Calculated properties

[PBE+D3(BJ)] Br1 I2 Pb1 Rb1 (Pmmm): electron effective mass = 0.24 m_e
[PBE+U] Ni1 O12 Pt2 Sr7 (R32): calculated gap between filled and empty bands at the mesh's k-points, which can be wider than the band gap (0 if under 0.1 eV) = 2.35 eV